- Ba2NiGa in #63: r²SCAN density 4.42 g/cm³, cohesive energy 3.12 eV/atom, states at Fermi level 0.793 per eV per atom
- La2Ni2Sn in #65: r²SCAN energy of formation -0.5 eV per atom